Calculated properties

pyrite-type PbO2 in Pa-3 | r2SCAN0+SOC (remark: doubtful: the run may have ended in a false, metastable or unconverged electronic or spin state) | computed largest eigenvalue gap in the neighborhood of the Fermi level: 1.030 eV | computed HOMO-LUMO gap: 1.030 eV; vs lab value: PbO2 (β, P42/mnm): optical gap 1.7 eV
AcOBr in P4/nmm, (100) surface, 10.7 Å film | r2SCAN+D3(BJ)-ATM | electron affinity χ: 1.2 eV
(110) Al₂Ru₃Ti surface in P4/mmm, film thickness 8.5 Å | SevenNet-l3i5 (machine-learned potential) | specific surface energy: 2.2 J/m2
haydeeite (Cl₂Cu₃H₆MgO₆) | DFT (LDA) | highest spin magnetic moment among all atomic sites: 0.000 μ_B
BaO₁₄Sr₅Ti₄ in Cmmm | DFT-HSE06 | computed band gap: 3.4 eV
Tl2Pb2Se3 in P-1, In substituting for Pb, 1 in 8 | DFT-PBEsol | energy of substitution: 0.5 eV
Cr3GaC2 in P63/mmc, Sb substituting for Cr (6-fold site), 1 in 24 | DFT-PBEsol (remark: doubtful) | average DOS within approximately ±0.4 eV of the Fermi level: 0.916 states/eV per atom | degree of spin polarisation around E_F: 8.02 % | total magnetic moment per cell: 9.153 μ_B | highest spin magnetic moment among all atomic sites: 0.937 μ_B
OSc₂Sn₂Ti₂ in I4/mmm, neutral nitrogen in an interstitial position, 35-atom simulation cell, with respect to the elemental phases | DFT-HSE06 (remark: doubtful: it includes the strain energy of another functional's geometry) | energy of formation: -1.4 eV
(11-20) LiSe₂V surface in R3m, film thickness 10.1 Å | DFT-PBEsol | specific surface energy: 0.9 J/m2
Zn2OSe in I-42d, (110) surface, 3.6 Å film | DFT-HSE06 | specific surface energy: 0.3 J/m2
BrHPbSe in C2/m, iodine atom occupying a bromine lattice site, 1 out of 6 | DFT (LDA) (remark: doubtful: it includes the strain energy of another functional's geometry) | energy of substitution: 0.4 eV
C₂CsNa in Pbcm | DD-RSH-CAM | computed largest eigenvalue gap in the neighborhood of the Fermi level: 6.410 eV | computed HOMO-LUMO gap: 6.410 eV
MoNb₆Sn in Pm-3, lead atom occupying a tin lattice site, 1 out of 4 | DFT-r2SCAN | average DOS within approximately ±0.4 eV of the Fermi level: 0.694 states/eV per atom
Ag₆CsRbTe₄ in C2/m | HISS+SOC | average volume per atom: 39 Å3/atom
CsPSSe2 in Immm | SCAN+rVV10 | computed band gap: 1.7 eV
CuGa₂LaZn in I-4m2, neutral copper vacancy defect, 25-site supercell | DFT (LDA) | average DOS within approximately ±0.4 eV of the Fermi level: 0.444 states/eV per atom
Al₆Fe in Cmcm, germanium atom occupying an aluminum lattice site (site 2 of 3), 1 out of 24 | BEEF-vdW | average DOS within approximately ±0.4 eV of the Fermi level: 0.351 states/eV per atom
(010) AgRb₂S₄Ta surface in Fddd, film thickness 16.9 Å | TM | computed minimum direct energy gap: 2.030 eV
C₄CdHgN₄Se₄ in P1 | DFT-r2SCAN | length of lattice vector a: 4.635 Å | cell length b: 8.643 Å | c-axis length: 8.644 Å
Ga2AlBAs4 in Cm | PET-OMat-S (machine-learned potential) | lowest ω_opt(Γ) (< 0 if imaginary): 68.74 cm^-1
BaMgAg in Pnma, (001) surface, 4.5 Å film | rev-vdW-DF2 | computed band gap: 0.0 eV
Ag5Al7 in Pm, Au substituting for Ag (site 4 of 5), 1 in 10 | r2SCAN+SOC | energy of substitution: -0.7 eV
Sr3Al2SnGe in Imm2 | SevenNet-0 (machine-learned potential) | ΔE_f: -0.5 eV atom⁻¹
AcKSeTe in R3m | DD-r2SCANH | computed largest eigenvalue gap in the neighborhood of the Fermi level: 3.354 eV | computed HOMO-LUMO gap: 3.354 eV